Task: estimate the r2SCAN+rVV10 result for P63/mmc Ti3Al(0001) on Cmc21 Si2N2O(010).
Answer: shortest nearest-neighbour distance across the interface 2.03 Å and dipole potential step across the interface -0.134 eV

Task: estimate the r2SCAN+rVV10 result for tetragonal CdSnP₂(100) with an orthorhombic Y₃Ge₅(011) overlayer.
Answer: shortest nearest-neighbour distance across the interface 2.33 Å and dipole potential step across the interface -1.38 eV

Q: What does r2SCAN+rVV10 give for Fm-3m Au(111) on I4/mmm BaO2(001)?
A: The shortest nearest-neighbour distance across the interface is 2.72 Å and the dipole potential step across the interface is 1.05 eV.

Task: estimate the r2SCAN+rVV10 result for monoclinic BiSe₂(101̄) with a hexagonal MnTe(101̄0) overlayer.
Answer: shortest nearest-neighbour distance across the interface 2.62 Å

Q: What does r2SCAN+rVV10 give for hexagonal AlN(101̄0) with an orthorhombic Mo₂C(010) overlayer?
A: The shortest nearest-neighbour distance across the interface is 1.96 Å and the dipole potential step across the interface is 0.770 eV.

Q: What does r2SCAN+rVV10 give for tetragonal AcOBr(001) with a fcc Au(100) overlayer?
A: The shortest nearest-neighbour distance across the interface is 3.04 Å and the dipole potential step across the interface is 0.794 eV.

Q: What does r2SCAN+rVV10 give for monoclinic Ba₂ZnO₃(010) with a hexagonal Zr(0001) overlayer?
A: The shortest nearest-neighbour distance across the interface is 2.02 Å and the dipole potential step across the interface is 3.62 eV.

Task: estimate the r2SCAN+rVV10 result for orthorhombic GeS(100) with a tetragonal Hf₃Ge₂(100) overlayer, lattice match 3.
Answer: shortest nearest-neighbour distance across the interface 2.45 Å and dipole potential step across the interface -0.610 eV

Q: What does r2SCAN+rVV10 give for cubic InP(111)B with a hexagonal Mg(0001) overlayer?
A: The shortest nearest-neighbour distance across the interface is 2.54 Å and the dipole potential step across the interface is -1.53 eV.

Q: What does r2SCAN+rVV10 give for SiO₂(110) [I4̄2d] with a hexagonal Sr(0001) overlayer?
A: The shortest nearest-neighbour distance across the interface is 2.32 Å.

Q: What does r2SCAN+rVV10 give for Fm-3m Cu(110) on R-3 ZnSnF6(01-12)?
A: The shortest nearest-neighbour distance across the interface is 2.04 Å and the dipole potential step across the interface is -1.24 eV.

Q: What does r2SCAN+rVV10 give for cubic GaN(110) with a hexagonal WC(112̄0) overlayer, lattice match 2?
A: The shortest nearest-neighbour distance across the interface is 1.36 Å and the dipole potential step across the interface is 0.359 eV.

Task: estimate the r2SCAN+rVV10 result for cubic AlP(110) with a TiSi₂(021) [Cmcm] overlayer.
Answer: shortest nearest-neighbour distance across the interface 2.23 Å and dipole potential step across the interface 0.428 eV

Q: What does r2SCAN+rVV10 give for tetragonal Ba₄Sb₂O(101) with a tetragonal Ti₄O₅(101) overlayer?
A: The shortest nearest-neighbour distance across the interface is 1.90 Å and the dipole potential step across the interface is 2.60 eV.

Q: What does r2SCAN+rVV10 give for chalcopyrite AgAlTe₂(103) with a cubic NiAl(110) overlayer, lattice match 4?
A: The shortest nearest-neighbour distance across the interface is 2.35 Å and the dipole potential step across the interface is -0.178 eV.

Task: estimate the r2SCAN+rVV10 result for tetragonal BaMoO₄(001) with a Heusler Co₂FeGa(100) overlayer.
Answer: shortest nearest-neighbour distance across the interface 1.91 Å and dipole potential step across the interface 0.652 eV

Q: What does r2SCAN+rVV10 give for cubic antiperovskite Ca₃PN(110) with a fcc Pt(110) overlayer?
A: The shortest nearest-neighbour distance across the interface is 2.08 Å and the dipole potential step across the interface is 3.47 eV.

Q: What does r2SCAN+rVV10 give for cubic CsH(100) with a bcc Mo(100) overlayer, lattice match 3?
A: The shortest nearest-neighbour distance across the interface is 1.93 Å and the dipole potential step across the interface is 3.42 eV.

Task: estimate the r2SCAN+rVV10 result for monoclinic AlGa₃N₄(010) [wurtzite (11-20)] with a rhombohedral Bi₄Se₃(0001) overlayer.
Answer: shortest nearest-neighbour distance across the interface 2.61 Å and dipole potential step across the interface -0.405 eV

Q: What does r2SCAN+rVV10 give for Fm-3m Ag(110) on R-3m NaHF2(01-12)?
A: The shortest nearest-neighbour distance across the interface is 2.68 Å and the dipole potential step across the interface is 0.567 eV.

Task: estimate the r2SCAN+rVV10 result for α-BaCu₂S₂(100) with a tetragonal MnIr(112) overlayer.
Answer: shortest nearest-neighbour distance across the interface 2.31 Å and dipole potential step across the interface -0.0952 eV

Q: What does r2SCAN+rVV10 give for orthorhombic PbZrO₃(001) with an orthorhombic HfSi₂(010) overlayer?
A: The shortest nearest-neighbour distance across the interface is 2.14 Å and the dipole potential step across the interface is 1.52 eV.

Task: estimate the r2SCAN+rVV10 result for Fm-3m Pt(110) on P6/mmm Li3N(10-10).
Answer: shortest nearest-neighbour distance across the interface 2.14 Å and dipole potential step across the interface 3.64 eV

Task: estimate the r2SCAN+rVV10 result for orthorhombic BaTiO₃(010) with a hexagonal Hf(101̄1) overlayer.
Answer: shortest nearest-neighbour distance across the interface 2.07 Å and dipole potential step across the interface 0.471 eV

Q: What does r2SCAN+rVV10 give for cubic CsPbBr₃(100) with a fcc Au(100) overlayer?
A: The shortest nearest-neighbour distance across the interface is 2.82 Å and the dipole potential step across the interface is 0.486 eV.

Task: estimate the r2SCAN+rVV10 result for trigonal SiO₂(101̄0) with an orthorhombic Gd₃GaO₆(110) overlayer.
Answer: shortest nearest-neighbour distance across the interface 1.61 Å

Q: What does r2SCAN+rVV10 give for orthorhombic Cs₂P₃(111) with an AlB2-type YSi₂(112̄0) overlayer?
A: The shortest nearest-neighbour distance across the interface is 3.02 Å and the dipole potential step across the interface is 1.56 eV.

Q: What does r2SCAN+rVV10 give for tetragonal Ca₂ZnN₂(001) with a fcc Pt(100) overlayer?
A: The shortest nearest-neighbour distance across the interface is 2.06 Å and the dipole potential step across the interface is 3.93 eV.

Q: What does r2SCAN+rVV10 give for Cmcm HfGe2(010) on Pca21 CoAsS(010)?
A: The shortest nearest-neighbour distance across the interface is 2.46 Å and the dipole potential step across the interface is -1.24 eV.

Q: What does r2SCAN+rVV10 give for rhombohedral Bi₂Se₃(0001) with an orthorhombic Ti₃B₄(001) overlayer?
A: The shortest nearest-neighbour distance across the interface is 2.17 Å and the dipole potential step across the interface is -1.12 eV.

Q: What does r2SCAN+rVV10 give for Pm-3m MgAu(110) on C2/m As2Te3(201)?
A: The shortest nearest-neighbour distance across the interface is 2.52 Å and the dipole potential step across the interface is -0.328 eV.

Q: What does r2SCAN+rVV10 give for chalcopyrite ZnSnSb₂(110) with a rutile RuO₂(100) overlayer?
A: The shortest nearest-neighbour distance across the interface is 1.90 Å and the dipole potential step across the interface is 1.16 eV.